DFT results

Crystal & System & Functional & Remark & Isotropic hfcc a(³¹P) [MHz] & Anisotropic part of the ³¹P hyperfine tensor, (A∥ − a$_{iso}$)/2 [MHz] \\
\hline
cubic GaP & Mg$_{Ga}$-Cd$_{Ga}$, charge -1, spin 1/2, about Cs symmetry, nucleus: P with 3 Ga at 2.33 to 2.35 Å and 1 Mg at 2.48 Å, 3.89 Å from the atom with the most spin & DFT-HSE06 & the isotropic part lacks core polarization & 48.7 & 30.8 \\